Calculated properties

Compound; Symmetry; Method; Result
cubic CoCu3; Pm-3m, #221; PBEsol; lowest Γ-point phonon frequency excluding acoustic modes (imaginary reported as negative) 177.6 cm-1
Mn2SiGe; P21; PET-OMat-S (machine-learned potential); lowest Γ-point phonon frequency excluding acoustic modes (imaginary reported as negative) 136.6 cm-1
orthorhombic ordered CrP0.5As0.5; Pmn2_1, #31; PBEsol; lowest Γ-point phonon frequency excluding acoustic modes (imaginary reported as negative) 159.8 cm-1
monoclinic Pb6SeS5; C2/m, #12; PBE; lowest Γ-point phonon frequency excluding acoustic modes (imaginary reported as negative) 26.85 cm-1
monoclinic AgAl5; P2/m, #10; PET-OMat-S (machine-learned potential); lowest Γ-point phonon frequency excluding acoustic modes (imaginary reported as negative) 77.10 cm-1
tetragonal ordered CdS0.6Te0.4; I-4m2, #119; PET-OMat-S (machine-learned potential); lowest Γ-point phonon frequency excluding acoustic modes (imaginary reported as negative) 29.71 cm-1
rhombohedral Li2ZrMoO6; R-3, #148; LDA; "lowest Γ-point phonon frequency excluding acoustic modes (imaginary reported as negative) 90.39 cm-1; average ε_∞ 6.353; isotropically averaged refractive index n(λ → ∞) 2.521; optical anisotropy Δn (n_e − n_o) 0.067"
rhombohedral HfZrCO; R3m, #160; MACE-MPA-0 (machine-learned potential); lowest Γ-point phonon frequency excluding acoustic modes (imaginary reported as negative) 113.3 cm-1
trigonal Co3ZnSi5; P3m1, #156; PBE; lowest Γ-point phonon frequency excluding acoustic modes (imaginary reported as negative) 88.92 cm-1
orthorhombic NiIn4; Ccce, #68; PBE; lowest Γ-point phonon frequency excluding acoustic modes (imaginary reported as negative) 12.39 cm-1
monoclinic Na2CoSnO4; C2/m, #12; CHGNet 0.3.0 (machine-learned potential); lowest Γ-point phonon frequency excluding acoustic modes (imaginary reported as negative) 102.8 cm-1
monoclinic FeCo2Ni2; C2/m, #12; MEAM (force field); lowest Γ-point phonon frequency excluding acoustic modes (imaginary reported as negative) 146.8 cm-1
orthorhombic PtPdSi2; Pmc2_1, #26; MACE-MPA-0 (machine-learned potential); lowest Γ-point phonon frequency excluding acoustic modes (imaginary reported as negative) 45.66 cm-1
monoclinic FePdSi2; P2_1, #4; MACE-MPA-0 (machine-learned potential); lowest Γ-point phonon frequency excluding acoustic modes (imaginary reported as negative) 91.36 cm-1
InGa2Al2As5; R3m; PET-OMAD-S (machine-learned potential); lowest Γ-point phonon frequency excluding acoustic modes (imaginary reported as negative) 35.98 cm-1
monoclinic HfPtSe4; C2/m, #12; PET-MAD-S 1.6+D3(BJ) (machine-learned potential); lowest Γ-point phonon frequency excluding acoustic modes (imaginary reported as negative) 31.86 cm-1